With PBEsol, we obtain for the Cᵢ× defect in SnYMg₁₄ (Amm2) (32-atom cell, chemical potentials of the pure elements) an E_f of 0.49 eV.